Within rVV10, WTiSi4 (P-1) is found to have a density of states N(E) averaged over approximately EF ± 0.4 eV of 0.337 states/eV per atom.